{"compound": "the reaction CH3OH* → CH3O* + H* on Ru(0001) precovered with 1.9 chd per nm²", "system": "1.59 nm² cell, chd: 1,3-cyclohexadiene", "method": "harmonic transition-state theory on r2SCAN+rVV10//rev-vdW-DF2", "remark": "the same calculation in rev-vdW-DF2 missed its lab check on clean surfaces' barriers", "base-10 logarithm of the forward reaction rate constant in s⁻¹ at 200 °C": 8.3, "base-10 logarithm of the forward reaction rate constant in s⁻¹ at 300 °C": 9.1, "base-10 logarithm of the forward reaction rate constant in s⁻¹ at 400 °C": 9.7, "common logarithm of the rate constant of the back reaction in s⁻¹ per site, at 300 °C and unit coverages": 1.9}
{"compound": "surface reaction AlH(CH3)_ads → AlH_ads + CH3_ads on NiAl(100), Al termination", "method": "harmonic transition-state theory on r2SCAN+rVV10//rev-vdW-DF2", "remark": "the same calculation in rev-vdW-DF2 missed its lab check on barriers", "base-10 logarithm of the forward reaction rate constant in s⁻¹ at 200 °C": 3.7, "base-10 logarithm of the forward reaction rate constant in s⁻¹ at 300 °C": 5.2, "base-10 logarithm of the forward reaction rate constant in s⁻¹ at 400 °C": 6.2, "common logarithm of the rate constant of the back reaction in s⁻¹ per site, at 300 °C and unit coverages": 3.7}
{"compound": "Al–F scission step Al(CH3CH(CH2)CH3)3F* → Al(CH3CH(CH2)CH3)3* + F* on the Al-terminated D023 ZrAl3(110) slab", "method": "harmonic transition-state theory on r2SCAN+rVV10//rev-vdW-DF2", "remark": "the same calculation in rev-vdW-DF2 missed its lab check on barriers; only an estimate, as no saddle converged; a reactant or product has no intact minimum", "base-10 logarithm of the forward reaction rate constant in s⁻¹ at 200 °C": 2.9, "base-10 logarithm of the forward reaction rate constant in s⁻¹ at 300 °C": 4.6, "base-10 logarithm of the forward reaction rate constant in s⁻¹ at 400 °C": 5.9}
{"compound": "the reaction SiH3N(CH3)2* → N(CH3)2* + SiH3* on Si-terminated C54-TiSi2(111) precovered with 8.8 CH3 per nm²", "system": "1.36 nm² cell", "method": "harmonic transition-state theory on rev-vdW-DF2", "remark": "this method missed its lab check on clean surfaces' barriers; the surface itself rearranges; an adsorbed state may be short-lived; it may split as it lands; the barrier may be far too high, as the path may not begin at the reactant's lowest pose; the layer rearranges into a higher form than its reference, and a lower one may exist; may include a further rebuilding of the surface; the barrier may be far too high, as the top wasn't joined to the reactant; no saddle, as the path falls straight to the products; may be too fast, as any rise to the separated fragments isn't counted", "base-10 logarithm of the forward reaction rate constant in s⁻¹ at 200 °C": -13.3, "base-10 logarithm of the forward reaction rate constant in s⁻¹ at 300 °C": -9.4, "base-10 logarithm of the forward reaction rate constant in s⁻¹ at 400 °C": -6.6}
{"compound": "CHCCHCHCHC* fragmentation step giving CCHCHCHC* + CH* on an Pt(111) slab", "method": "harmonic transition-state theory on optB88-vdW//rev-vdW-DF2", "remark": "the same calculation in rev-vdW-DF2 missed its lab check on barriers", "base-10 logarithm of the forward reaction rate constant in s⁻¹ at 200 °C": 1.0, "base-10 logarithm of the forward reaction rate constant in s⁻¹ at 300 °C": 3.2, "base-10 logarithm of the forward reaction rate constant in s⁻¹ at 400 °C": 4.7, "common logarithm of the rate constant of the back reaction in s⁻¹ per site, at 300 °C and unit coverages": -1.3}
{"compound": "reaction Si2Cl6* → 2 SiCl3* on Si-terminated NiSi2(111) precovered with 15.6 Si per nm²", "system": "1.15 nm² cell", "method": "harmonic transition-state theory on optB88-vdW//rev-vdW-DF2", "remark": "the same calculation in rev-vdW-DF2 missed its lab check on clean surfaces' barriers; a lower path, on which other bonds change too, may exist; only an estimate, as no saddle converged; may be too fast, as any rise to the separated fragments isn't counted; further bonds break past the saddle", "base-10 logarithm of the forward reaction rate constant in s⁻¹ at 200 °C": -7.2, "base-10 logarithm of the forward reaction rate constant in s⁻¹ at 300 °C": -3.4, "base-10 logarithm of the forward reaction rate constant in s⁻¹ at 400 °C": -0.6, "log10 of the reactive sticking probability at 300 °C": -15.5}
{"compound": "reaction CH3OH* → CH3* + OH* on Ir(111) precovered with 1.9 hfac per nm²", "system": "1.61 nm² cell, hfac: hexafluoroacetylacetonate", "method": "harmonic transition-state theory on RPBE//rev-vdW-DF2", "remark": "the reactant is unbound in this method, so this means little", "base-10 logarithm of the forward reaction rate constant in s⁻¹ at 200 °C": -10.6, "base-10 logarithm of the forward reaction rate constant in s⁻¹ at 300 °C": -6.5, "base-10 logarithm of the forward reaction rate constant in s⁻¹ at 400 °C": -3.5}
{"compound": "reaction RhO(Cp)* → Rh(Cp)* + O* on Rh(100)", "method": "harmonic transition-state theory on r2SCAN+rVV10//rev-vdW-DF2", "remark": "the same calculation in rev-vdW-DF2 missed its lab check on barriers; a bond is so stretched that an adsorbate may be little more than its pieces; the barrier may be far too high, as the path may not begin at the reactant's lowest pose", "base-10 logarithm of the forward reaction rate constant in s⁻¹ at 200 °C": 5.6, "base-10 logarithm of the forward reaction rate constant in s⁻¹ at 300 °C": 6.8, "base-10 logarithm of the forward reaction rate constant in s⁻¹ at 400 °C": 7.7}
{"compound": "HfI* -> Hf* + I* on Hf/N-terminated HfN (100)", "method": "harmonic transition-state theory on rev-vdW-DF2", "remark": "this method missed its lab check on barriers", "base-10 logarithm of the forward reaction rate constant in s⁻¹ at 200 °C": 7.2, "base-10 logarithm of the forward reaction rate constant in s⁻¹ at 300 °C": 8.1, "base-10 logarithm of the forward reaction rate constant in s⁻¹ at 400 °C": 8.8, "common logarithm of the rate constant of the back reaction in s⁻¹ per site, at 300 °C and unit coverages": 12.5}
{"compound": "CH3F* → CH3* + F* on the Si-terminated Mo5Si3(110) surface", "method": "harmonic transition-state theory on r2SCAN+rVV10//rev-vdW-DF2", "remark": "the same calculation in rev-vdW-DF2 missed its lab check on barriers; a structure isn't fully relaxed", "base-10 logarithm of the forward reaction rate constant in s⁻¹ at 200 °C": 6.9, "base-10 logarithm of the forward reaction rate constant in s⁻¹ at 300 °C": 7.9, "base-10 logarithm of the forward reaction rate constant in s⁻¹ at 400 °C": 8.5, "common logarithm of the rate constant of the back reaction in s⁻¹ per site, at 300 °C and unit coverages": -8.7, "log10 of the reactive sticking probability at 300 °C": -4.1}
{"compound": "reaction Si3H8* + F* → SiH3SiH2SiH2* + HF* on Ru/Si-terminated CsCl-type RuSi(110) precovered with 12.3 F per nm²", "system": "0.97 nm² cell", "method": "harmonic transition-state theory on RPBE//rev-vdW-DF2", "remark": "the surface itself rearranges; the layer rearranges into a lower form than its reference; an adsorbed state may be short-lived; it may split as it lands; the layer has a lower arrangement that the search missed; the barrier may be too high, as the path starts above the reactants' lowest state; may include a further rebuilding of the surface", "log10 of the forward rate coefficient in s⁻¹ per surface site at 200 °C, for unit coverages of the reactants": -16.8, "log10 of the forward rate coefficient in s⁻¹ per surface site at 300 °C, for unit coverages of the reactants": -11.9, "log10 of the forward rate coefficient in s⁻¹ per surface site at 400 °C, for unit coverages of the reactants": -8.4}
{"compound": "the reaction cyclo[C(CH)CHCHCHCH]* → cyclo[C(C)CHCHCHCH]* + H* on Si-terminated HfSi(210) (axes b < c < a)", "method": "harmonic transition-state theory on r2SCAN+rVV10//rev-vdW-DF2", "remark": "the same calculation in rev-vdW-DF2 missed its lab check on barriers", "base-10 logarithm of the forward reaction rate constant in s⁻¹ at 200 °C": 5.0, "base-10 logarithm of the forward reaction rate constant in s⁻¹ at 300 °C": 6.4, "base-10 logarithm of the forward reaction rate constant in s⁻¹ at 400 °C": 7.4, "common logarithm of the rate constant of the back reaction in s⁻¹ per site, at 300 °C and unit coverages": 7.9}
{"compound": "CCO* → C2* + O* on Al/Cu-terminated η2-CuAl(001) (axes b < c < a)", "method": "harmonic transition-state theory on rev-vdW-DF2", "remark": "this method missed its lab check on barriers; the surface itself rearranges", "base-10 logarithm of the forward reaction rate constant in s⁻¹ at 200 °C": 4.6, "base-10 logarithm of the forward reaction rate constant in s⁻¹ at 300 °C": 6.0, "base-10 logarithm of the forward reaction rate constant in s⁻¹ at 400 °C": 7.0, "common logarithm of the rate constant of the back reaction in s⁻¹ per site, at 300 °C and unit coverages": 2.4}
{"compound": "reaction cyclo[CCCCHCHCH]* → CCHCHCHCC* on Si-terminated tetragonal WSi2(112) precovered with 14.5 Si per nm²", "system": "1.24 nm² cell", "method": "harmonic transition-state theory on rev-vdW-DF2", "remark": "this method missed its lab check on clean surfaces' barriers; the surface itself rearranges; the layer rearranges into a lower form than its reference; the search may have missed a lower arrangement of the layer", "base-10 logarithm of the forward reaction rate constant in s⁻¹ at 200 °C": -10.5, "base-10 logarithm of the forward reaction rate constant in s⁻¹ at 300 °C": -6.3, "base-10 logarithm of the forward reaction rate constant in s⁻¹ at 400 °C": -3.4}
{"compound": "the reaction CH3CH2I* → CH2CH2I* + H* on Mo(110) precovered with 2.3 (Cp) per nm²", "system": "1.75 nm² cell", "method": "harmonic transition-state theory on r2SCAN+rVV10//rev-vdW-DF2", "remark": "the same calculation in rev-vdW-DF2 missed its lab check on clean surfaces' barriers; the saddle is mainly another motion than the bond's breaking; further bonds break past the saddle", "base-10 logarithm of the forward reaction rate constant in s⁻¹ at 200 °C": 11.5, "base-10 logarithm of the forward reaction rate constant in s⁻¹ at 300 °C": 11.7, "base-10 logarithm of the forward reaction rate constant in s⁻¹ at 400 °C": 11.9}
{"compound": "the reaction Cu(P(CH3)3)(Cp)* → Cu(cyclo[CCHCHCHCH])(P(CH3)3)* + H* on Al-terminated θ-CuAl2(001) precovered with 6.6 CH3 per nm²", "system": "1.83 nm² cell", "method": "harmonic transition-state theory on r2SCAN+rVV10//rev-vdW-DF2", "remark": "the same calculation in rev-vdW-DF2 missed its lab check on clean surfaces' barriers; the surface itself rearranges; the layer rearranges into a higher form than its reference, and a lower one may exist; may be too fast, as any rise to the separated fragments isn't counted", "base-10 logarithm of the forward reaction rate constant in s⁻¹ at 200 °C": 2.1, "base-10 logarithm of the forward reaction rate constant in s⁻¹ at 300 °C": 3.7, "base-10 logarithm of the forward reaction rate constant in s⁻¹ at 400 °C": 4.9}
{"compound": "surface reaction Ta(NH3)I(ads) → Ta(NH2)(HI)(ads) on N-terminated ε-TaN(10-11)", "method": "harmonic transition-state theory on RPBE//rev-vdW-DF2", "remark": "the path's real top is probably higher; only an estimate, as no saddle converged", "base-10 logarithm of the forward reaction rate constant in s⁻¹ at 200 °C": -3.8, "base-10 logarithm of the forward reaction rate constant in s⁻¹ at 300 °C": -0.9, "base-10 logarithm of the forward reaction rate constant in s⁻¹ at 400 °C": 1.1, "log10(k_rev/s⁻¹) at 300 °C": 10.9}
{"compound": "bond scission in adsorbed SiF2N(CH3)2 yielding SiFN(CH3)2* + F* on the Ni/Si termination of NiSi(010) (Miller indices for b < a < c)", "method": "harmonic transition-state theory on rev-vdW-DF2", "remark": "this method missed its lab check on barriers", "base-10 logarithm of the forward reaction rate constant in s⁻¹ at 200 °C": 7.7, "base-10 logarithm of the forward reaction rate constant in s⁻¹ at 300 °C": 8.6, "base-10 logarithm of the forward reaction rate constant in s⁻¹ at 400 °C": 9.2, "common logarithm of the rate constant of the back reaction in s⁻¹ per site, at 300 °C and unit coverages": 4.4}
{"compound": "breakdown of SiHCH3 already adsorbed on Co/Si-terminated CoSi2(110) into CH3* and SiH*", "method": "harmonic transition-state theory on optB88-vdW//rev-vdW-DF2", "remark": "the same calculation in rev-vdW-DF2 missed its lab check on barriers", "base-10 logarithm of the forward reaction rate constant in s⁻¹ at 200 °C": 2.8, "base-10 logarithm of the forward reaction rate constant in s⁻¹ at 300 °C": 4.5, "base-10 logarithm of the forward reaction rate constant in s⁻¹ at 400 °C": 5.7, "common logarithm of the rate constant of the back reaction in s⁻¹ per site, at 300 °C and unit coverages": 4.5}
{"compound": "surface reaction Ru(CO)4(a) → Ru(CO)3(a) + CO(a) on Al-terminated RuAl(100) with H preadsorbed at 13.0 atoms nm⁻²", "system": "1.07 nm² cell", "method": "harmonic transition-state theory on optB88-vdW//rev-vdW-DF2", "remark": "the same calculation in rev-vdW-DF2 missed its lab check on clean surfaces' barriers; the layer rearranges into a higher form than its reference, and a lower one may exist; it may split as it lands; the saddle has no imaginary mode on a rigid slab; may be too fast, as any rise to the separated fragments isn't counted", "base-10 logarithm of the forward reaction rate constant in s⁻¹ at 200 °C": 11.6, "base-10 logarithm of the forward reaction rate constant in s⁻¹ at 300 °C": 11.8, "base-10 logarithm of the forward reaction rate constant in s⁻¹ at 400 °C": 11.9}
{"compound": "AlCpCl2* → AlCpCl* + Cl* on the Al/Rh-terminated RhAl(110) surface", "method": "harmonic transition-state theory on r2SCAN+rVV10//rev-vdW-DF2", "remark": "the same calculation in rev-vdW-DF2 missed its lab check on barriers; an adsorbate's ring lies on the surface, and has nearly left its metal", "base-10 logarithm of the forward reaction rate constant in s⁻¹ at 200 °C": 10.1, "base-10 logarithm of the forward reaction rate constant in s⁻¹ at 300 °C": 10.5, "base-10 logarithm of the forward reaction rate constant in s⁻¹ at 400 °C": 10.8, "common logarithm of the rate constant of the back reaction in s⁻¹ per site, at 300 °C and unit coverages": 9.2}
{"compound": "the reaction Al(CH2CHCH2)(C2H5)2* → Al(CH2CHCH2)(C2H5)* + C2H5* on Al-terminated Ni2Al3(10-11)", "method": "harmonic transition-state theory on rev-vdW-DF2", "remark": "this method missed its lab check on barriers; the barrier may be too low, as DFT didn't follow the whole path", "base-10 logarithm of the forward reaction rate constant in s⁻¹ at 200 °C": 9.6, "base-10 logarithm of the forward reaction rate constant in s⁻¹ at 300 °C": 10.0, "base-10 logarithm of the forward reaction rate constant in s⁻¹ at 400 °C": 10.3, "common logarithm of the rate constant of the back reaction in s⁻¹ per site, at 300 °C and unit coverages": 5.0, "log10 of the reactive sticking probability at 300 °C": 0.0}
{"compound": "the reaction SiH3CH3* → CH3* + SiH3* on Si-terminated PtSi(011) (axes b < a < c) precovered with 17.7 Pt per nm²", "system": "1.58 nm² cell", "method": "harmonic transition-state theory on r2SCAN+rVV10//rev-vdW-DF2", "remark": "the same calculation in rev-vdW-DF2 missed its lab check on clean surfaces' barriers; an adsorbed state may be short-lived; it may split as it lands; only an estimate, as no saddle converged", "base-10 logarithm of the forward reaction rate constant in s⁻¹ at 200 °C": 6.0, "base-10 logarithm of the forward reaction rate constant in s⁻¹ at 300 °C": 6.9, "base-10 logarithm of the forward reaction rate constant in s⁻¹ at 400 °C": 7.5}
{"compound": "formation of SiBr2* and H* from adsorbed SiHBr2 on (010)-oriented ScSi with Sc/Si surface termination (Miller indices for c < a < b)", "method": "harmonic transition-state theory on rev-vdW-DF2", "remark": "this method missed its lab check on barriers; an adsorbate has partly split; only an estimate, as no saddle converged", "base-10 logarithm of the forward reaction rate constant in s⁻¹ at 200 °C": 11.8, "base-10 logarithm of the forward reaction rate constant in s⁻¹ at 300 °C": 12.1, "base-10 logarithm of the forward reaction rate constant in s⁻¹ at 400 °C": 12.3}